r2SCAN gives PdCo5Fe (11-20) [R3m] (3.8 Å thick layer) a net moment of 1.86 μB/atom. PBEsol+SOC predicts that NiFe2W (100) [I-4m2] (3.6 Å thick layer) has a net moment of 1.27 μB/atom. HSE06 predicts that MnOF2 (010) [P21/c] (9.8 Å thick layer) has a net moment of 1.00 μB/atom. r2SCAN gives a (11-20) slab of CrFrSe2 (~8 Å thick, indexed on the ordered crystal's axes, outermost Fr replaced by Cs) a net moment of 0.75 μB/atom. r2SCAN gives InPd2Ce (10-10) [P63/mmc] (4.0 Å thick layer) a net moment of 0.30 μB/atom. rVV10 gives Mn2MgCl6 [C2/m] (remark: not the ground state) a net moment of 1.11 μB/atom. r2SCAN predicts that ReZnF6 [R-3] has a net moment of 0.38 μB/atom. HSE06 predicts that a (110) film of MgMnAu2 (about 9 Å thick) has a net moment of 1.16 μB/atom. HSE06 predicts that the (10-10) surface of KCoCl3 [P63/mmc] (11.8 Å film) has a net moment of 0.60 μB/atom. v2-sregTM predicts that RhCr (110) [P4/mmm] (9.2 Å thick layer) has a net moment of 1.51 μB/atom. r2SCAN+D3(BJ) predicts that the (110) surface of TiVO4 [C2221] (4.6 Å film) has a net moment of 0.17 μB/atom. HSE06 gives the (10-10) surface of La3CrAl3Ge2 [P-62m] (12.4 Å film) a net moment of 0.43 μB/atom. HSE06 predicts that Co3Fe (11-20) [R-3m] (4.9 Å thick layer) has a net moment of 2.25 μB/atom. LDA gives the (110) surface of TaCo2Al [Fm-3m] (4.2 Å film) a net moment of 0.00 μB/atom. HSE06 gives VRbBr3 [P63/mmc] a net moment of 0.60 μB/atom. HSE06 gives Ni8Co3Fe (10-10) [P-31m] (11.0 Å thick layer) (remark: doubtful: the cells may be in different spin or electronic states, so their differences needn't come from the stated change) a net moment of 1.31 μB/atom.